First-principles data

SiO₂/Si(001), Si dangling bond (backed by three Si, a centre of the Pb family) near the interface, 0.9 Å into the Si from interface 1, total charge 0, reaction: Si• + H2 → Si-H + H; HSE06 (remark: one path at one site in one model; the released atom ends up bonded, not free; the products have a lower arrangement; this method missed its lab check); formation energy of the final state from the neutral dangling bond and gas-phase H₂: 0.30 eV
hollow-adsorbed C adatom with one dangling bond and three Si back-bonds near the 4H-SiC/SiO₂ interface on polar faces (model 3), 0.5 Å into the amorphous SiO2 from interface 1, the Si face, (0001), of 4H-SiC against SiO2, total charge 0, reaction: C• + H2 → C-H + H; HSE06 (remark: one path at one site in one model; the products have a lower arrangement; this method missed its lab check); formation energy of the final state from the neutral dangling bond and gas-phase H₂: 0.06 eV